- wurtzite GaN with 37.5% Sc on the cation sublattice, zero pressure, one Ga30Sc18N48 SQS: r2SCAN+rVV10 density 5.005 g/cm³, effective polar phonon frequency (perpendicular to c) 539 cm-1, effective polar phonon frequency (along c) 463 cm-1
- monoclinic ZrO2 (space group P21/c) with 12.5% Si on the cation sublattice, the dopants stacked plane by plane in adjacent cation planes perpendicular to the c axis of the polar phase, Zr28Si4O64 supercell, cell shape and volume relaxed to zero stress: r2SCAN+rVV10 (remark: the monoclinic phase is strongly distorted) density 5.591 g/cm³, effective polar phonon frequency 348 cm-1
- polar orthorhombic (Pca21) ZrO2 with Ti on 6.25% of the cation sites, (001) film at +2% biaxial strain, one quasi-random Zr30Ti2O64 cell: r2SCAN+rVV10 density 5.777 g/cm³, effective polar phonon frequency 279 cm-1
- monoclinic (P21/c) HfO2 with Sc on 6.25% of the cation sites and Ta on 6.25% of the cation sites, stress-free, one quasi-random Hf28Sc2Ta2O64 cell: r2SCAN+rVV10 density 9.871 g/cm³, effective polar phonon frequency 346 cm-1
- HfO2 with the monoclinic P21/c structure, Tb acceptors on 12.5% of the cation sublattice, O-site vacancies (3.12%) providing charge compensation, zero pressure, one Hf28Tb4O62 SQS: r2SCAN+rVV10 density 9.805 g/cm³, effective polar phonon frequency 333 cm-1
- monoclinic P21/c ZrO2 co-doped with Al (12.5%) and Mo (6.25%) on the cation sublattice, zero pressure, one Zr26Al4Mo2O64 SQS: r2SCAN+rVV10 (remark: the monoclinic phase is strongly distorted) density 5.595 g/cm³, effective polar phonon frequency 330 cm-1
- amorphous Ru50Ta50, without spin polarization: RPBE on rescaled r2SCAN cells (remark: not checked against measurements; a learned potential made the glass) density 14.03 g/cm³
- tetragonal P42/nmc ZrO2 with Al substituting 6.25% of the cation sites and charge-compensating vacancies on 1.56% of the O sites, epitaxially strained to the (001) plane of the polar phase at -1% biaxial strain, in its own lowest-energy orientation, single Zr30Al2O63 SQS: r2SCAN+rVV10 density 5.967 g/cm³, effective polar phonon frequency 240 cm-1
- monoclinic (P21/c) ZrO2 with uncompensated vacancies on 3.12% of the O sites, clamped to the polar phase's (001) plane at 0% biaxial strain, in its own lowest orientation, Zr32O62 cell: r2SCAN+rVV10 density 5.847 g/cm³, effective polar phonon frequency 354 cm-1
- RuAl (Pm-3m), randomly distributed Mo_Al substitutional defects, c = 6.1/100 per lattice site, or 12% relative to Al sites only: DFT (PBEsol) density 8.48 g/cm³, volume change from the perfect crystal with as many sites (uncertain by 0.5 points or more) 1.3 %
- polar orthorhombic Hf0.5Zr0.5O2 with Ti substituting for 6.25% of the cations, (001) epitaxial film, -3% biaxial strain, alloy modeled by one Hf15Zr15Ti2O64 SQS: r2SCAN+rVV10 density 8.408 g/cm³, effective polar phonon frequency 330 cm-1
- polar orthorhombic (Pca21) HfO2 with Fe on 6.25% of the cation sites and compensating vacancies on 1.56% of the O sites, stress-free, one quasi-random Hf30Fe2O63 cell: r2SCAN+rVV10 density 10.178 g/cm³, effective polar phonon frequency 301 cm-1